DFT results

With r2SCAN+rVV10, we obtain for La2SbP (space group #166) a R(450 nm) of 37 %, a R(550 nm) of 31 %, a R(633 nm) of 32 % and a R(650 nm) of 33 %.